First-principles data

Task: estimate the PBEsol on HSE06 geometries result for Ta substituting for Hf paired with Zr substituting for Hf (TaHf–ZrHf) in o-hafnium oxide in Pca2$_{1}$, orthorhombic (charge 0, spin 1/2, about C1 symmetry, nucleus: Hf with 7 O at 2.04 to 2.26 Å, 3.38 Å from the atom with the most spin) (remark: hardly checked against measurements for such a metal; the electron may be partly the host's own; the isotropic part lacks core polarization).
Answer: A$_{iso}$(¹⁷⁷Hf) 13.8 MHz and ¹⁷⁷Hf anisotropic hyperfine parameter b (A∥ = a + 2b) -0.49 MHz